Simulation summary

Compound; Symmetry; Theory; Result
Rh2SnAs; P21/m; r2SCAN meta-GGA; "unscreened plasma energy of the conduction electrons 3.54 eV; lowest unscreened intraband plasma energy over electric-field directions 2.50 eV; ħω of the lowest plasmon 19.04 eV; solar absorptance αs (opaque) 47 %; visible transmittance T_vis at a film thickness of 10 nm 23 %; bandwidth of hyperbolic dispersion 0.00 eV"
BaCa2Mg2Ga2; R-3m; r2SCAN meta-GGA; formation energy -0.32 eV/atom